Simulation summary

When Pb2SiGe2 in Cm ([100] axis strained uniaxially by -1%) is calculated with DFT (PBEsol), the elastic strain energy is 0.688 meV per atom and the axial stress under uniaxial loading (tensile positive) is -0.715 GPa. When Hf2Zr2Se7Te in Pm ([100] axis strained uniaxially by -0.75%) is calculated with rev-vdW-DF2, the elastic strain energy is 0.445 meV per atom and the axial stress under uniaxial loading (tensile positive) is -0.717 GPa. When CSi5 in R32 ((0001) in-plane biaxial strain of +1%, no out-of-plane cell relaxation) is calculated with SevenNet-0 (machine-learned potential), the elastic strain energy is 2.363 meV per atom and the average in-plane stress (tensile positive) is 2.265 GPa. We ran MACE-MPA-0 (machine-learned potential) on Fe2CoNi in P4/mmm ((110) biaxial strain, ε = -3%) and found that its elastic strain energy is 25.78 meV per atom and its average in-plane stress (tensile positive) is -12.54 GPa. We ran AM05 on stannite Cu2CdSnS4 ([110] axis strained uniaxially by +1%) and found that its elastic strain energy is 0.499 meV per atom and its axial stress under uniaxial loading (tensile positive) is 0.747 GPa. When Cs2PbTe2 in Ibam ((001) biaxial strain, ε = +1.2%) is calculated with r2SCAN meta-GGA, the elastic strain energy is 1.092 meV per atom and the average in-plane stress (tensile positive) is 0.301 GPa. We ran r2SCAN meta-GGA on Sc3InAl2N6 in Amm2 (uniaxial ε_[010] = +2.4%, ε⊥ = 0) and found that its elastic strain energy is 5.915 meV per atom and its axial stress under uniaxial loading (tensile positive) is 7.409 GPa. When BaPb3 in R-3m ((0001) biaxial strain, ε = -1.6%) is calculated with PET-OMat-S (machine-learned potential), the elastic strain energy is 3.426 meV per atom and the average in-plane stress (tensile positive) is -1.048 GPa. We ran r2SCAN+D3(BJ) on Ga2Te5 in Cmc21 (+1.6% uniaxial strain along [100]) and found that its elastic strain energy is 1.481 meV per atom and its axial stress under uniaxial loading (tensile positive) is 0.928 GPa. When In6WO12 in R-3 ((11-20) in-plane biaxial strain of +1.5%, no out-of-plane cell relaxation) is calculated with r2SCAN meta-GGA (remark: doubtful: two programs disagree under PBEsol), the elastic strain energy is 6.086 meV per atom. We ran DFT-LDA on graphite (C) in P63/mmc (under +3% shear between [11-20] and [0001]) and found that its elastic strain energy is 0.132 meV per atom and its shear stress τ is 0.166 GPa. We ran r2SCAN+D3(BJ) on CCl3F3Ge in C2/m ([100] axis strained uniaxially by +3%) and found that its elastic strain energy is 0.685 meV per atom and its axial stress under uniaxial loading (tensile positive) is 0.315 GPa. We ran EAM (force field) on TaCo6Cu in P4/mmm (uniaxial ε_[001] = +3%, ε⊥ = 0) and found that its elastic strain energy is 7.060 meV per atom and its axial stress under uniaxial loading (tensile positive) is 6.170 GPa. We ran rVV10 on C18H4Cl4As4S4 in P-1 (+3% uniaxial strain along [001], other dimensions held) and found that its elastic strain energy is 2.660 meV per atom and its axial stress under uniaxial loading (tensile positive) is 1.623 GPa. When CaTiP2O8 in C2/m ((100) in-plane biaxial strain of +3.6%, no out-of-plane cell relaxation) is calculated with SevenNet-l3i5 (machine-learned potential), the elastic strain energy is 19.18 meV per atom and the average in-plane stress (tensile positive) is 6.144 GPa. We ran DFT (PBEsol) on InGa4N2As3 in R3m ([11-20] axis strained uniaxially by -2.4%) and found that its elastic strain energy is 3.108 meV per atom and its axial stress under uniaxial loading (tensile positive) is -1.980 GPa. We ran BEEF-vdW on rhombohedral Bi in R-3m (+2.25% shear strain between [1-100] and [11-20]) and found that its elastic strain energy is 0.950 meV per atom and its shear stress τ is 0.388 GPa. We ran MACE-MPA-0+D3(BJ) (machine-learned potential) on Sr2SiGeH12 in R-3m (+2.4% biaxial strain in the (0001) plane) and found that its elastic strain energy is 2.847 meV per atom and its average in-plane stress (tensile positive) is 1.815 GPa. When tetragonal SrSnO3 in I4/mcm ([110] axis strained uniaxially by -2.4%) is calculated with rigid-ion Morse (force field), the elastic strain energy is 5.807 meV per atom and the axial stress under uniaxial loading (tensile positive) is -5.917 GPa. When Cu3Sn in P63/mmc (under +3% shear between [0001] and [11-20]) is calculated with PET-OMat-S (machine-learned potential), the elastic strain energy is 2.049 meV per atom and the shear stress τ is 1.549 GPa. We ran PET-OMat-S (machine-learned potential) on MnCu3Fe6Al6 in C2 ((010) biaxial strain, ε = -0.5%) and found that its elastic strain energy is 0.598 meV per atom and its average in-plane stress (tensile positive) is -1.606 GPa. We ran r2SCAN meta-GGA on SrCu2O2 in I41/amd ((110) biaxial strain, ε = +0.5%) and found that its elastic strain energy is 0.295 meV per atom and its average in-plane stress (tensile positive) is 0.702 GPa. When MgZn2O3 in P-3m1 ((0001) biaxial strain, ε = +1.6%) is calculated with r2SCAN meta-GGA, the elastic strain energy is 5.301 meV per atom and the average in-plane stress (tensile positive) is 5.527 GPa. When hexagonal delafossite ScCuO2 (under +3.6% shear between [1-100] and [11-20]) is calculated with DFT (PBEsol), the elastic strain energy is 3.724 meV per atom and the shear stress τ is 2.632 GPa.